First-principles data

At the PBEsol on HSE06 geometries level, Cr incorporated on the Si sublattice (Cr_{Si}) in zinc-blende Si0.5Ge0.5 (an ordered alloy, charge -1, spin 3/2, about C3v symmetry, nucleus: Ge with 3 Si at 2.36 to 2.37 Å and 1 Cr at 2.45 Å, 2.45 Å from the atom with the most spin) (remark: may be spin-contaminated; the isotropic part lacks core polarization) shows an a_iso(⁷³Ge) of 15.0 MHz and a ⁷³Ge dipolar hyperfine constant T (A∥ = a_iso + 2T) of 0.54 MHz.
At the PBEsol on HSE06 geometries level, substitutional Co (Co_{Ge}) in α-Ge (at the measured lattice, charge -1, spin 1, about C3v symmetry, nucleus: Ge with 4 Ge at 2.45 to 2.46 Å, 6.14 Å from the atom with the most spin, mean of 3 alike) (remark: a mean over unlike nuclei or directions; sensitive to the k-mesh; the isotropic part lacks core polarization) shows an a_iso(⁷³Ge) of -3.47 MHz and a ⁷³Ge dipolar hyperfine constant T (A∥ = a_iso + 2T) of 0.11 MHz.
At the HSE level, a F–F defect pair (F_{O}–F_{O}) in α-quartz GeO2 (No. 152) (charge +1, spin 1/2, about C1 symmetry, nucleus: Ge with 4 O at 1.73 to 1.74 Å, 3.39 Å from the atom with the most spin) (remark: this charge is never the stable one; the isotropic part lacks core polarization) shows an a_iso(⁷³Ge) of -30.5 MHz and a ⁷³Ge dipolar hyperfine constant T (A∥ = a_iso + 2T) of -1.63 MHz.